Calculated properties

Formula	Symmetry	Functional	Result
SrMg<sub>2</sub>InSn	I4mm	r²SCAN	colour CIELAB (L*) 79; colour CIELAB (a*) 1; colour CIELAB (b*) 8; colour CIELAB (C*) 8
MgZr2Co2	Immm	r²SCAN	nearest neighbours (Co–Co) 2.21 Å; nearest neighbours (Zr–Co) 2.63 Å; nearest neighbours (Mg–Co) 2.66 Å
CsBiCr<sub>2</sub>O<sub>8</sub>	C2/m	r²SCAN	electrons per atom (filled shells, Cs 5p) 6.0; band centre from the valence band top (filled shells, Cs 5p) -6.18 eV; electrons per atom (filled shells, Bi 6s) 1.7; band centre from the valence band top (filled shells, Bi 6s) -7.77 eV; electrons per atom (filled shells, Bi 6p) 1.1; band centre from the valence band top (filled shells, Bi 6p) -4.44 eV
PdNTe	P21/c	r2SCAN+rVV10	elastic constant (C11) 15.9 GPa; elastic constant (C12) 6.7 GPa; elastic constant (C13) 8.0 GPa; elastic constant (C22) 73.3 GPa; elastic constant (C23) 51.0 GPa; elastic constant (C33) 50.4 GPa
Ca<sub>2</sub>YRuO<sub>6</sub>	P2<sub>1</sub>/c	r²SCAN	mean Bader charge (Ca) 1.60 e; mean Bader charge (Y) 2.19 e; mean Bader charge (Ru) 2.16 e; mean Bader charge (O) -1.26 e
Zr<sub>6</sub>Co<sub>2</sub>Pd	Immm	r²SCAN	nearest neighbours (Zr–Co) 2.51 Å; nearest neighbours (Zr–Pd) 2.78 Å
Th<sub>3</sub>CmO<sub>8</sub>	R-3m	r²SCAN	volume 14.3 Å³ per atom
Cs<sub>2</sub>OsP<sub>2</sub>	Ibam	r2SCAN+rVV10	absorption of a small sphere in water (400 to 700 nm) 7.1 μm²/μm³; absorption of a small sphere in water (700 to 1350 nm) 7.6 μm²/μm³